Computed values

The (110) surface of WGeSi in I4mm (11.5 Å film) was studied in GGA-PBE, where its density of states within about 0.2 eV of the Fermi level equals 0.614 states/eV per atom.
Within GGA-PBE, a zinc-for-aluminum substitution (Zn_Al) in rhombohedral In₂GaAlO₆ in #146 (1 in 4) is found to have a net spin moment of the cell of 1 μB and a largest spin moment on one atom of 0.114 μB.
Within GGA-PBEsol, a slab cut parallel to the (001) plane of CuAuSn (about 13 Å thick ({001} on the underlying tetragonal axes)) is found to have a density of states within about 0.2 eV of the Fermi level of 0.411 states/eV per atom.
Within GGA-PBEsol, Nb substituting for Zr in monoclinic ZrO2 in P21/c (1 in 8) is found to have a substitution energy of 3.19 eV.
Within LDA, a slab cut parallel to the (100) plane of CaBGeP (about 8 Å thick (on the ordered crystal's own axes), with Zr for the outermost Ge) is found to have an electron affinity of 3.15 eV.
Within PBE+D3(BJ), monoclinic Pt₃Te₂Se₄ in #12 is found to have a volume of 21.4 Å³ per atom.
A neutral carbon interstitial defect (Cᵢ) in rocksalt HfN in #225 (32-atom cell) was studied in LDA, where its density of states within about 0.4 eV of the Fermi level equals 0.262 states/eV per atom.
A neutral vacancy on the gallium sublattice (V_Ga) in wurtzite GaN (36-atom cell) was studied in GGA-PBE, where its net spin moment of the cell equals 3 μB and its largest spin moment on one atom equals 0.497 μB.
Within r²SCAN, the (100) orthorhombic NbWSi₄ surface in #65 (4.6 Å film) is found to have a surface energy of 2.11 J/m².
Within GGA-PBE, a neutral vacancy on the titanium sublattice (V_Ti) (site 2 of 2) in orthorhombic Ti₃MoSi₈ in #21 (36-atom cell) is found to have a density of states within about 0.4 eV of the Fermi level of 0.365 states/eV per atom.
A neutral C-on-Si antisite (site 2 of 2) in GeSiC2 in P3m1 (32-atom cell, from the pure elements) was studied in r²SCAN (remark: doubtful: it includes the strain energy of another functional's geometry), where its formation energy equals 4.59 eV.
Within GGA-PBEsol, the (0001) surface of hcp Mg in P63/mmc (10.3 Å film) is found to have a surface energy of 0.65 J/m². In experiments on Mg (P63/mmc), the mean surface energy is 0.79 J/m².
Within PET-OMAD-S (machine-learned potential), the (101̄0) hexagonal TaGeC₂ surface in #186 (14.1 Å film) is found to have a surface energy of 1.75 J/m².
Within GGA-PBEsol, a boron-for-carbon substitution (B_C) in rhombohedral ScTaC₂ in #166 (1 in 14) is found to have a substitution energy of 1.14 eV.
Within GGA-PBEsol, the (110) tetragonal HfTiO₄ surface in #141 (9.5 Å film) is found to have a mean distance to the nearest neighbour of 1.857 Å, a distance between the film's outermost nuclei of 9.109 Å and a shortest distance between two atoms of 1.783 Å.
Within HSE06, a sheet of GeBiSbTe4 in C2/m (2 layers) is found to have a theoretical band gap of 0.82 eV. Experimentally, bulk GeBiSbTe4 (trigonal, R-3m) has a band gap of 0.2 eV.
ScAlN2 in Pmn21 was studied in GGA-PBEsol, where its highest zone-centre vibration of the computed cell equals 689.4 cm⁻¹.
Within GGA-PBEsol, the (110) cubic ZrNF surface in #216 (5.5 Å film) is found to have an ionization potential of 4.94 eV.
Ag substituting for Cu (site 1 of 2) in ε-Cu3Sn in Pmmn (4.17% Ag) was studied in GGA-PBEsol, where its density of states within about 0.4 eV of the Fermi level equals 0.260 states/eV per atom.
A neutral vacancy on the germanium sublattice (V_Ge) (next to 2 Ge and 2 Si) in triclinic Ge₃Si in #2 (32-atom cell, Si-rich) was studied in GGA-PBEsol, where its formation energy equals 2.97 eV.
Within GGA-PBEsol, monoclinic Pb₃ZrTi₂O₉ in #6 is found to have a lattice constant a of 5.793 Å, a lattice constant b of 3.961 Å, a lattice constant c of 8.934 Å, a density of 7.998 g/cm³, a mean distance to the nearest neighbour of 2.019 Å and a β of the conventional cell of 105.3 °.
the (112̄0) trigonal VBGe₂ surface in #156 (3.6 Å film) was studied in LDA, where its theoretical band gap equals 0.00 eV.
Within GGA-PBEsol, a neutral vacancy on the tantalum sublattice (V_Ta) in cubic TaC (32-atom cell, Ta-rich) (remark: doubtful) is found to have a formation energy of 4.31 eV.
A tantalum-for-tungsten substitution (Ta_W) in orthorhombic WTiSiGe in #25 (1 in 8) was studied in GGA-PBEsol, where its substitution energy equals -0.46 eV.